DFT results

We ran TM on Be3CdSeTe3 (space group No. 160) and found that its E_form is -0.33 eV/atom.
When Au2CaSiS4 (space group No. 31) is calculated with HSE06 (remark: doubtful: it includes the strain energy of another functional's geometry), the E_form is -0.78 eV/atom.
When KHI2 (space group I4/mcm) is calculated with rSCAN, the E_form is -0.97 eV/atom.
When Sr2ZnO3 (space group Immm) is calculated with r2SCAN+rVV10, the E_form is -2.51 eV/atom.
We ran PBEsol on Hf4CoP (space group I422) and found that its E_form is -0.71 eV/atom.
We ran r²SCAN on ordered Ga0.4Al0.6Sb (space group No. 119) and found that its E_form is -0.25 eV/atom.
When CaMgY4O8 (space group No. 38) is calculated with vdW-DF-cx (remark: doubtful: it includes the strain energy of another functional's geometry), the E_form is -3.48 eV/atom.
When HfPd5Zn (space group P4/mmm) is calculated with HSE06, the E_form is -0.77 eV/atom.
We ran SCAN on Pb5SnTe6 (space group No. 12) and found that its E_form is -0.37 eV/atom.
We ran HSE06 on TiTa3 (space group P4/nmm) and found that its E_form is 0.07 eV/atom.
We ran r²SCAN on HfAgZn2 (space group No. 225) and found that its E_form is -0.07 eV/atom.
When Cd3Hg3Se2Te4 (space group No. 8) is calculated with r2SCAN+rVV10, the E_form is -0.37 eV/atom.
We ran RPA@r2SCAN on AuGeAs (space group No. 160) and found that its E_form is 0.02 eV/atom.
We ran PBEsol on SnVAsO6 (space group No. 149) (remark: not the ground state) and found that its E_form is -1.69 eV/atom.
We ran optB88-vdW on PtTe5 (space group No. 65) and found that its E_form is -0.12 eV/atom.
We ran WC on ordered Ba0.75Ca0.25 (space group No. 123) and found that its E_form is 0.01 eV/atom.
We ran SCAN on TiSnS3Se (space group Pm) (remark: doubtful: it includes the strain energy of another functional's geometry) and found that its E_form is -0.88 eV/atom.
We ran r²SCAN on CaGaPO (space group No. 156) and found that its E_form is -1.82 eV/atom.
We ran PBEsol on Fr2LuInI6 (space group No. 225) and found that its E_form is -1.40 eV/atom.
We ran PET-OMAD-S (machine-learned potential) on Sc3CuIn2Al3 (space group No. 189) and found that its E_form is -0.45 eV/atom.
When In2B2PSb3 (space group No. 156) is calculated with PBEsol, the E_form is 0.31 eV/atom.
We ran rSCAN on BaPdTe (space group No. 109) (remark: doubtful: it includes the strain energy of another functional's geometry) and found that its E_form is -1.33 eV/atom.
We ran r2SCAN+D4 on Rb2LaBiS4 (space group No. 10) and found that its E_form is -1.61 eV/atom.
When Zr3Cu4Ga2 (space group No. 189) is calculated with r²SCAN, the E_form is -0.41 eV/atom.